| Formula | Symmetry | Case | Functional | Remark | Result |
|---|---|---|---|---|---|
| Fe6GeSi | P4/mmm | Mn substituting for Fe (next to 8 Fe and 4 Ge), 1 in 24 | OFR2 | - | DOS within ~0.4 eV of E$_{F}$ 0.678 states/eV per atom; spin polarization around the Fermi energy -38.82 %; net spin magnetization integrated over the cell 51.31 μ_B; largest single-site spin moment (m$_{max}$) 2.512 μ_B |
| Pd6InSb | P4/mmm | neutral Pd vacancy (site 2 of 2), 32-atom cell | r²SCAN | - | DOS within ~0.4 eV of E$_{F}$ 0.403 states/eV per atom |
| AgReF$_{6}$ | R$\bar{3}$ | Fe-on-Re substitution, 1/4 substitution | HSE06 | - | DOS within ~0.4 eV of E$_{F}$ 0.145 states/eV per atom; spin polarization around the Fermi energy 99.99 %; net spin magnetization integrated over the cell 9 μ_B; largest single-site spin moment (m$_{max}$) 4.148 μ_B |
| Pt$_{4}$Sr$_{3}$Ge$_{2}$ | C2/m | K-on-Sr substitution (12-fold site), 1/9 substitution | HSE06 | - | DOS within ~0.4 eV of E$_{F}$ 0.348 states/eV per atom |
| UPS | P4/nmm | Br-on-S substitution, Br doping level: 25% | r²SCAN | doubtful: the cell isn't fully relaxed | DOS within ~0.4 eV of E$_{F}$ 0.731 states/eV per atom; spin polarization around the Fermi energy 78.03 %; net spin magnetization integrated over the cell 10.74 μ_B; largest single-site spin moment (m$_{max}$) 2.609 μ_B |
| Mo2Ir3Co3 | P-6m2 | W substituting for Mo (site 1 of 2), 1 in 6 | r2SCAN+rVV10 | - | DOS within ~0.4 eV of E$_{F}$ 0.584 states/eV per atom; spin polarization around the Fermi energy -8.59 %; net spin magnetization integrated over the cell 10.77 μ_B; largest single-site spin moment (m$_{max}$) 1.450 μ_B |
| Ag5ZnIn | P4/mmm | Mg substituting for In, 1 in 4 | BEEF-vdW | - | DOS within ~0.4 eV of E$_{F}$ 0.316 states/eV per atom |
| Au$_{2}$Pt | P$\bar{3}$m1 | neutral O in an interstitial position, 27 atoms/cell | PBEsol | - | DOS within ~0.4 eV of E$_{F}$ 0.451 states/eV per atom |